Simulation summary

Formula, Space group, Theory, States at the Fermi level per eV per atom of its element (La 5d), States at the Fermi level per eV per atom of its element (La 4f), States at the Fermi level per eV per atom of its element (As 4s), States at the Fermi level per eV per atom of its element (As 4p), States at the Fermi level per eV per atom of its element (Se 4p)
La6AsSe5, C2/m, r2SCAN+rVV10, 0.78, 0.18, 0.002, 0.085, 0.061